Calculated properties

With r²SCAN, we obtain for CoCu2Ga7 (P4/mnc) a bulk elastic modulus of 109 GPa.
With r²SCAN, we obtain for Ti3Cu16O (P-3) a bulk elastic modulus of 159 GPa.